Computed values

gaseous SiH2(C2H4) (name: (ethylene)dihydridosilicon) was studied in ωB97M-V//ωB97X-D3(BJ), where its contribution of carbon 2p atomic orbitals to the molecular orbital that loses an electron on vertical ionization equals 56 %, its contribution of silicon 3p atomic orbitals to the molecular orbital that loses an electron on vertical ionization equals 33 %, its contribution of hydrogen 1s atomic orbitals to the molecular orbital that loses an electron on vertical ionization equals 6 % and its root-mean-square (RMS) radius of the orbital from which the electron is removed in vertical ionization equals 1.6 Å.
Within r2SCAN+rVV10, HfCp2Cl2 adsorbed on Ru(0001), with a quarter layer of O in hcp hollows (2×2) (coverage 0.99 × 10¹⁴ cm⁻², molecular state) (remark: not checked against measurements) is found to have an E_slab+ads − E_slab − E_ads,free of -2.36 eV.
R-type 2L-WSe2 in a sliding-induced stacking transition from AbA BcB to AbA CaC (under +4% biaxial strain, stacking listed bottom to top, anions in uppercase) was studied in optB86b-vdW (remark: the same calculation in r2SCAN+rVV10 missed its lab check; sensitive to the choice of valence shells), where its shear DW width (FK model) equals 3.53 nm.
the gas-phase dissociation C5F12⁻ (much stretched) → n-C3F7⁻ + C2F5 (parent molecule: perfluoropentane) was studied in ωB97M-V//ωB97X-D3(BJ) (remark: not checked against measurements), where its energy of dissociation at 0 K equals 1.84 eV.
P21/c ZrO2 co-doped with 12.5% Y and 6.25% Si on the cation sublattice, charge-compensated by vacancies on 3.12% of O sites (unstressed, disorder represented by a single Zr26Y4Si2O62 quasirandom cell) was studied in HSE06 on r2SCAN+rVV10 geometries (remark: not checked against measurements; the monoclinic phase is strongly distorted), where its E_HOMO − E_HOMO(polar Pca2_1 phase), anion-aligned equals -0.03 eV and its conduction band minimum relative to that of the polar Pca21 phase (aligned at the anions) equals 0.04 eV.
An In atom (bonded to 6 O; 2.77 Å from the defect) at interstitial H (charge +1; as a hydroxyl; nearest metals Ga at 2.3 Å, Ga at 2.7 Å, Zn at 2.7 Å, In at 2.8 Å and Zn at 3.0 Å) in amorphous InGaZnO4 (cooled at 270 K/ps) was studied in DFT-r2SCAN (remark: such values missed their lab check, which had only other elements; a learned potential made the glass), where its ¹¹⁵In C_Q equals -201 MHz and its asymmetry parameter η of the electric field gradient tensor equals 0.34.
Within HSE06-D3//r2SCAN+rVV10, Ga(tBu)3 adsorbed on hydroxylated α-Al2O3(0001), with 15.3 bridging OH per nm² (coverage 0.73 × 10¹⁴ cm⁻², molecular state) (remark: not checked against measurements) is found to have an E_slab+ads − E_slab − E_ads,free of -1.08 eV.
Within rev-vdW-DF2, an antiparallel bilayer of HfS2 on GaS midway between AbbA BaC and AbbA CbA stacking (stacking listed bottom to top, anions in uppercase, layers strained to a common in-plane lattice constant) (remark: not checked against measurements) is found to have an electrostatic potential of the top vacuum region relative to the bottom one of -40.8 mV.
Within PBE0-D3(BJ), gaseous MoO(OtBu)4 is found to have a dipole moment of 0.42 D, a HOMO energy level of -7.30 eV, a computed E_LUMO − E_HOMO of 4.70 eV, a zero-point energy (ZPE) of 1330.8 kJ/mol, a standard entropy S° at 298 K of 767 J/(mol K) and a harmonic frequency of the mode with the highest IR intensity of 976 cm^-1.
Within DFT-HSE06, Ir incorporated on the Si sublattice in 4H-SiC (Si(h) site, total magnetization 1 μ_B (q = 0) and 2 μ_B (q = -1)) (remark: such values missed their lab check) is found to have a 0 K emission peak width (FWHM) for capture of a CBM electron by the 0 charge state of 0.35 eV and an emission bandwidth at 0 K for hole capture by a center of charge -1 of 0.35 eV.
gaseous SiEtCl (name: chloro(ethyl)silicon) was studied in r2SCAN-D4//ωB97X-D3(BJ) (remark: not checked against measurements), where its vertical ionization potential equals 8.49 eV, its IE_ad equals 8.09 eV, its electron affinity at the fixed neutral geometry equals 0.87 eV and its first VDE of the corresponding monoanion equals 1.24 eV.
Within r2SCAN+rVV10, Y,F-codoped polar orthorhombic HfO2 (Pca2₁) with Y on 12.5% of cation sites and F on 6.25% of anion sites (unstressed, disorder represented by a single Hf28Y4O60F4 quasirandom cell) is found to have an effective CN of Y of 6.8, a mean bond length around Y of 2.265 Å, an effective CN of Hf of 6.7, a mean bond length around Hf of 2.132 Å, an effective CN of O of 3.4 and a mean bond length around O of 2.138 Å.
The reaction HfCp(NMe2)3 → Hf(C5H5)(NMe2)2* + NMe2* (HfCp(NMe2)3 = (cyclopentadienyl)tris(dimethylamido)hafnium) on bare TiSi2(001) in the C54 phase (1.57 nm² supercell, gas pressure 10 Pa) was studied in transition-state theory on rev-vdW-DF2//r2SCAN+rVV10 (remark: this method missed its lab check on sticking probabilities; a higher saddle may lie on the way; other bonds change too; the adsorbed molecule has a nearly broken bond; the slab has a lower form), where its Arrhenius activation energy referenced to the adsorbed state at 250 °C equals 0.03 eV, its log10 of the rate constant from the adsorbed state in s⁻¹ at 250 °C equals 11.8 and its log10 of the gross forward rate per site in s⁻¹ at 250 °C, not corrected for the reverse reaction equals 4.1.
Sn at the Σ5 (210)[001] symmetric tilt grain boundary in fcc Rh (substituting for Rh, 1.24 solute atoms per nm²) was studied in r2SCAN + Landauer transport (remark: this method missed its lab check on pure metals' clean boundaries; may not be converged), where its solute-induced increase in specific grain boundary resistance equals 0.065 fΩ m², its RA product equals 0.374 fΩ m², its average reflection probability R equals 46.8 % and its area-normalized Landauer conductance equals 1.253 ×10¹⁵ S/m².
Within r2SCAN+rVV10//rev-vdW-DF2, the reaction HI* → H* + I* on Mo(110) precovered with 6.2 I per nm² (1.12 nm² cell) (remark: the same calculation in rev-vdW-DF2 missed its lab check on clean surfaces' barriers; any barrier to entering the layer is left out) is found to have an ETS relative to the gas-phase reactant of -0.19 eV.
the gas-phase reaction SiMe3(nPr) → SiHMe3 + propene was studied in transition-state theory on PBE0-D3(BJ) (remark: not checked against measurements), where its log10 of the first-order rate coefficient at the high-pressure limit, in s⁻¹, at 200 °C equals -25.7, its log10 of the first-order rate coefficient at the high-pressure limit, in s⁻¹, at 300 °C equals -18.9 and its log10 of the first-order rate coefficient at the high-pressure limit, in s⁻¹, at 400 °C equals -14.1.
Within r2SCAN+rVV10, a rutile TiO2 supercell (8 formula units) with 1 Zr substituting for Ti (P1 film, (101) orientation, epitaxially clamped to SnO2) (remark: not checked against measurements; for one orientation of the dopants) is found to have a computed energy band gap of 2.49 eV.
missing oxygen atom in amorphous In-Ga-Zn oxide with In, Ga and Zn in the atomic ratio 2:1:2 (model 5 (161 atoms/cell), Fermi level at EC, reservoir ½O2) was studied in HSE06 (relaxed in HSE06) (remark: a learned potential made the glass; not checked against measurements), where its E_f at the most stable site (q = 0) equals 2.37 eV.
Within DFT-r2SCAN, a Zn atom (bonded to 4 O; 3.98 Å from the defect) at an O vacancy holding one H (charge -1; as H on metal; the missing O was bonded to 3 In and 1 Zn; nearest metals Zn at 1.8 Å, In at 2.2 Å, In at 2.7 Å, In at 2.8 Å and In at 3.4 Å) in amorphous In-Ga-Zn oxide (In:Ga:Zn = 2:1:1) (remark: not checked against measurements; a learned potential made the glass; it may ionize in a larger cell; metals trap two of the electrons, and in HSE06 such forms are almost never as stable as charge +1; without the cell's charged background, about 0.2 eV higher per unit of positive charge; with the core hole its sign may differ) is found to have a Zn 1s binding energy shift in the initial-state approximation, relative to the Zn mean in the pristine film of -0.23 eV and an initial-state zinc 1s core-electron binding energy minus that of the same atom without the defect of -0.36 eV.
Within ωB97M-V//ωB97X-D3(BJ), SnHF⁺ → F⁺ + SnH in the gas phase (remark: not checked against measurements) is found to have an energy of dissociation at 0 K of 12.98 eV.
The band of the Mo-Cl stretch of Cl bonded to Mo (mixed with the motion of the slab's own bonds; one mode per cell) at the reacting site after the step Si-H* + MoCl5 → Si-MoCl4* + HCl on Si(100)-(2×1)-H phase with all dimers doubly occupied as H–Si–Si–H (lateral cell size 1.2 nm²) was studied in DFT-PBEsol (remark: not checked against measurements; the product may have lower forms; less sure, as it couples to atoms that were held), where its surface-normal component of the infrared intensity per cell equals 0.1 km/mol.
Within DFT-r2SCAN, an In atom (bonded to 5 O; to 6 O without the defect; 3.97 Å from the defect) at interstitial H (charge -1; as H on metal; nearest metals In at 1.9 Å, In at 2.0 Å, In at 2.8 Å, In at 2.8 Å and In at 3.1 Å) in non-crystalline In2O3 (remark: such values missed their lab check, which had only other elements; a learned potential made the glass; usually not the lowest form at this charge; includes a lasting rearrangement of the glass) is found to have a ¹¹⁵In C_Q of -226 MHz and an asymmetry parameter η of the electric field gradient tensor of 0.43.
Within transition-state theory on HSE06-D3(BJ)//r2SCAN+rVV10 with a ωB97M-V cluster correction, the etch step (*O)3Si(CH3) + HCl(g) → (*O)3SiCl + CH4(g) (HCl replacing CH3) on OH-terminated SiO2(101) (α-cristobalite, single silanols, 4.9 OH nm⁻²) (periodic slab with a lateral area of 1.63 nm²) (remark: r2SCAN+rVV10 missed its lab check on barriers) is found to have a log10 of the rate of passage through the TS in s⁻¹ per free site from the gas-phase reactant at 1 Torr and 25 °C of -27.8, a log10 of the rate of passage through the TS in s⁻¹ per free site from the gas-phase reactant at 1 Torr and 250 °C of -14.6, a log10 of the rate of passage through the TS in s⁻¹ per free site from the gas-phase reactant at 1 Torr and 600 °C of -7.5, a log10 of the rate constant in s⁻¹ for reaction from the adsorbed state at 25 °C of -24.0, a log10 of the rate constant in s⁻¹ for reaction from the adsorbed state at 250 °C of -8.3 and a log10 of the rate constant in s⁻¹ for reaction from the adsorbed state at 600 °C of 0.0.
Within DFT (LDA), Be-Sn co-doped wurtzite AlN with 12.5% Be and 12.5% Sn on the cation sites (fully relaxed, single Al36Be6Sn6N48 SQS, single domain) (remark: not checked against measurements) is found to have a piezoelectric tensor element e33 of 1.69 C/m2, a piezoelectric tensor element e31 of -0.67 C/m2, a piezoelectric tensor element e15 of -0.37 C/m2 and a substrate-clamped piezoelectric coefficient (e31,f) of -1.23 C/m2.